{"formula": "Sn2Ge2Te3Se", "case": "2D sheet", "xc": "DFT-r2SCAN", "calculated electronic band gap [eV]": 0.86}
{"formula": "GeSb2Se4", "sg": "R3m, rhombohedral", "xc": "HSE03", "calculated electronic band gap [eV]": 0.39}
{"formula": "Sn2GeSeTe2", "sg": "P3m1, trigonal", "xc": "HSE06@PBE", "calculated electronic band gap [eV]": 0.53}
{"formula": "GeSi2", "sg": "Imma", "case": "(010) surface, 5.8 Å film, hydrogen-capped", "xc": "DFT-PBE", "calculated electronic band gap [eV]": 1.45}
{"formula": "Cu4OSe", "sg": "P-43m", "case": "(110) surface, 13.2 Å film", "xc": "DFT-HSE06", "calculated electronic band gap [eV]": 1.42}
{"formula": "K2ReI6", "sg": "Fm-3m", "xc": "DFT-HSE06", "calculated electronic band gap [eV]": 1.98}
{"formula": "Co4HfZrGe4 (cobalt hafnium zirconium germanide)", "sg": "Cmmm, orthorhombic", "xc": "WC", "calculated electronic band gap [eV]": 0.00}
{"formula": "intermetallic Fe3Sn (110)", "sg": "Fm-3m, cubic", "case": "8.4 Å thin film", "xc": "rev-vdW-DF2", "calculated electronic band gap [eV]": 0.00}